DFT results

Task: estimate the r2SCAN result for Ti4O3N (Pm-3m).
Answer: minimum plasma energy over polarizations 6.51 eV, ratio of the two largest principal plasma energies (smaller/larger) 1, solar absorptance αs (flat surface) 17 %, daylight transmittance at a film thickness of 200 nm 0.00 %, quasi-static Q_LSPR (−ε1/ε2) at 555 nm 2.44 and optical reflectivity at a wavelength of 555 nm 83 %